DFT results

Within r2SCAN+rVV10, Ca3(BO3)As [P63/mmc, hexagonal] is found to have an average volume per atom of 16.7 Å^3/atom.